Computed values

## zincblende GaP (space group F-43m), Cr_Ga center
r²SCAN results
distance from the Cr atom to its nearest neighbour, P (charge +1): 2.33 Å
displacement of the Cr atom from the lattice site (charge +1): 0.08 Å
distance from the Cr atom to its nearest neighbour, P (charge 0): 2.35 Å
displacement of the Cr atom from the lattice site (charge 0): 0.06 Å
distance from the Cr atom to its nearest neighbour, P (charge -1): 2.36 Å
displacement of the Cr atom from the lattice site (charge -1): 0.01 Å

## zincblende BP (space group F-43m), Cr_B center
DD-RSH-CAM results
distance from the Cr atom to its nearest neighbour, P (charge +1): 2.18 Å
displacement of the Cr atom from the lattice site (charge +1): 0.19 Å
distance from the Cr atom to its nearest neighbour, P (charge 0): 2.20 Å
displacement of the Cr atom from the lattice site (charge 0): 0.15 Å
distance from the Cr atom to its nearest neighbour, P (charge -1): 2.20 Å
displacement of the Cr atom from the lattice site (charge -1): 0.11 Å

## zincblende InP, Cr_In center
HSE06 results
distance from the Cr atom to its nearest neighbour, P (charge +1): 2.36 Å
displacement of the Cr atom from the lattice site (charge +1): 0.07 Å
distance from the Cr atom to its nearest neighbour, P (charge 0): 2.40 Å
displacement of the Cr atom from the lattice site (charge 0): 0.05 Å
distance from the Cr atom to its nearest neighbour, P (charge -1): 2.42 Å
displacement of the Cr atom from the lattice site (charge -1): 0.03 Å